DFT results

Task: estimate the DFT (r2SCAN) result for CaMg2Ni9 in R-3m.
Answer: net moment 0.3 μB per atom

Task: estimate the DFT (r2SCAN) result for RhNiTiMg in F-43m, no. 216.
Answer: net moment 0.1 μB per atom

Q: What does DFT (r2SCAN) give for MoK2H7 in C2/c, no. 15?
A: The net moment is 0.1 μB per atom.

Task: estimate the r2SCAN+rVV10 result for PaY3K4S8 in R-3m, no. 166.
Answer: net moment 0.1 μB per atom

Task: estimate the r2SCAN+rVV10 result for PuPa3K4Te8 in R-3m, no. 166.
Answer: net moment 0.7 μB per atom

Task: estimate the DFT (r2SCAN) result for Be13Gd in Fm-3c, no. 226.
Answer: net moment 0.0 μB per atom

Task: estimate the DFT (r2SCAN) result for TiCoS2 in Pnma, no. 62.
Answer: net moment 0.0 μB per atom

Task: estimate the r2SCAN+U result for U3F12·H2O in Cm, no. 8.
Answer: net moment 0.3 μB per atom

Q: What does r2SCAN+U give for sillenite-type VBi12O20?
A: The net moment is 0.0 μB per atom.

Task: estimate the DFT (r2SCAN) result for NiCuSe4 in C2/m, no. 12.
Answer: net moment 0.0 μB per atom

Q: What does r2SCAN+U give for Ni4ZnCu3O12 in Im-3, no. 204?
A: The net moment is 0.1 μB per atom.

Q: What does DFT (r2SCAN) give for Ga2Ba3 in P63/m, no. 176?
A: The net moment is 0.0 μB per atom.